DFT results

Within r2SCAN, CaHf2N3 (Immm) is found to have a shear modulus of elasticity of 72.9 GPa, a Young's modulus E of 190 GPa, a Poisson's ratio ν of 0.30, a theoretical density of 8.65 g/cm³, a modulus of hydrostatic compression of 154 GPa and a Ranganathan–Ostoja-Starzewski anisotropy index of 3.9.

Within r²SCAN+U, Ca2MnAsO6 (P21/m) is found to have a shear modulus of elasticity of 88.8 GPa, a Young's modulus E of 225 GPa, a Poisson's ratio ν of 0.27, a theoretical density of 4.71 g/cm³, a modulus of hydrostatic compression of 160 GPa and a Ranganathan–Ostoja-Starzewski anisotropy index of 0.43.

Within r2SCAN, CaMg7Zn5 (Imm2) is found to have a shear modulus of elasticity of 34.5 GPa, a Young's modulus E of 84.4 GPa, a Poisson's ratio ν of 0.22, a theoretical density of 3.54 g/cm³, a modulus of hydrostatic compression of 51.1 GPa and a Ranganathan–Ostoja-Starzewski anisotropy index of 0.07.

Within r²SCAN+rVV10, C12H12AgK5N2O22S4 (P-1) is found to have a shear modulus of elasticity of 13.2 GPa, a Young's modulus E of 34.6 GPa, a Poisson's ratio ν of 0.31, a theoretical density of 2.41 g/cm³, a modulus of hydrostatic compression of 27.9 GPa and a Ranganathan–Ostoja-Starzewski anisotropy index of 1.2.

Within r2SCAN, Y3CoAl3Si2 (P-62m) is found to have a shear modulus of elasticity of 78.8 GPa, a Young's modulus E of 188 GPa, a Poisson's ratio ν of 0.19, a theoretical density of 4.55 g/cm³, a modulus of hydrostatic compression of 100 GPa and a Ranganathan–Ostoja-Starzewski anisotropy index of 0.32.

Within r2SCAN, Mg17PtAl11 (Cm) is found to have a shear modulus of elasticity of 26.9 GPa, a Young's modulus E of 69.9 GPa, a Poisson's ratio ν of 0.30, a theoretical density of 2.68 g/cm³, a modulus of hydrostatic compression of 58.1 GPa and a Ranganathan–Ostoja-Starzewski anisotropy index of 0.56.

ordered Ba2.5Sr0.5Bi2 (C2/m) was studied in r²SCAN+rVV10, where its shear modulus of elasticity equals 11.2 GPa, its Young's modulus E equals 29.3 GPa, its Poisson's ratio ν equals 0.31, its theoretical density equals 5.90 g/cm³, its modulus of hydrostatic compression equals 24.7 GPa and its Ranganathan–Ostoja-Starzewski anisotropy index equals 0.84.

Within r2SCAN, ordered Mn2Se2.5S0.5 (C2/m) is found to have a shear modulus of elasticity of 25.5 GPa, a Young's modulus E of 65.3 GPa, a Poisson's ratio ν of 0.28, a theoretical density of 5.13 g/cm³, a modulus of hydrostatic compression of 47.4 GPa and a Ranganathan–Ostoja-Starzewski anisotropy index of 0.68.

Within r2SCAN, Zr4SiC2 (Cmcm) is found to have a shear modulus of elasticity of 103 GPa, a Young's modulus E of 256 GPa, a Poisson's ratio ν of 0.25, a theoretical density of 6.11 g/cm³, a modulus of hydrostatic compression of 168 GPa and a Ranganathan–Ostoja-Starzewski anisotropy index of 0.31.

BaRh2O6 (P-31m) was studied in r2SCAN, where its shear modulus of elasticity equals 34.4 GPa, its Young's modulus E equals 92.0 GPa, its Poisson's ratio ν equals 0.34, its theoretical density equals 5.50 g/cm³, its modulus of hydrostatic compression equals 82.7 GPa and its Ranganathan–Ostoja-Starzewski anisotropy index equals 1.6.

NaCl-type potassium bromide was studied in r²SCAN+rVV10, where its shear modulus of elasticity equals 9.2 GPa, its Young's modulus E equals 23.6 GPa, its Poisson's ratio ν equals 0.28, its theoretical density equals 2.83 g/cm³, its modulus of hydrostatic compression equals 17.7 GPa and its Ranganathan–Ostoja-Starzewski anisotropy index equals 2.7. Experiment gives it a shear modulus of 8 GPa (polycrystal, 97% dense), a Young's modulus of 27 GPa, a Poisson's ratio of 0.276 (rock salt, single crystal, 300 K, Hill average of single-crystal constants, ultrasonic pulse), a density of 2.75 g/cm³ (cubic, specific gravity) and a bulk modulus of 15.55 GPa (298 K, adiabatic).

TmIn (Pm-3m) was studied in r2SCAN, where its shear modulus of elasticity equals 22.6 GPa, its Young's modulus E equals 60.6 GPa, its Poisson's ratio ν equals 0.34, its theoretical density equals 9.35 g/cm³, its modulus of hydrostatic compression equals 64.1 GPa and its Ranganathan–Ostoja-Starzewski anisotropy index equals 8.8.

Ba4As (Cm) was studied in r²SCAN+rVV10, where its shear modulus of elasticity equals 7.7 GPa, its Young's modulus E equals 19.7 GPa, its Poisson's ratio ν equals 0.29, its theoretical density equals 4.15 g/cm³, its modulus of hydrostatic compression equals 14.9 GPa and its Ranganathan–Ostoja-Starzewski anisotropy index equals 3.1.

Ca3Ge(SO4)2(OH)6·3H2O (P63/mmc) was studied in r2SCAN, where its shear modulus of elasticity equals 31.4 GPa, its Young's modulus E equals 79.6 GPa, its Poisson's ratio ν equals 0.27, its theoretical density equals 2.66 g/cm³, its modulus of hydrostatic compression equals 55.3 GPa and its Ranganathan–Ostoja-Starzewski anisotropy index equals 0.27. As measured, Ca3Ge(OH)6(SO4)2(H2O)3 (schaurteite) has a density of 2.64 g/cm³ (calculated from X-ray cell).

Within r2SCAN, RhIrGe4 (C2/c) is found to have a shear modulus of elasticity of 20.4 GPa, a Young's modulus E of 58.6 GPa, a Poisson's ratio ν of 0.43, a theoretical density of 9.46 g/cm³, a modulus of hydrostatic compression of 147 GPa and a Ranganathan–Ostoja-Starzewski anisotropy index of 0.12.

Y2IrSi2 (C2/m) was studied in r2SCAN, where its shear modulus of elasticity equals 77.7 GPa, its Young's modulus E equals 191 GPa, its Poisson's ratio ν equals 0.23, its theoretical density equals 7.23 g/cm³, its modulus of hydrostatic compression equals 115 GPa and its Ranganathan–Ostoja-Starzewski anisotropy index equals 0.18.